compound; space group; case; theory; remark; result
cubic scandium sesquioxide; -; Al–vacancy complex (Al_Sc–V_Sc); HSE06; "the host may rearrange around Al_Sc–v_Sc(+2); the host may rearrange around Al_Sc–v_Sc(+1)"; "(+2/+1) CTL above the VBM 0.72 eV; (+2/+1) CTL below the CBM 4.98 eV"
CsSe3TmZn; Cmcm; Cs vacancy (V_Cs); r²SCAN+rVV10 with HSE06 band edges; "further charges may be stable; 4f levels left out"; "(0/−1) CTL above the VBM 0.17 eV; (0/−1) CTL below the CBM 2.90 eV"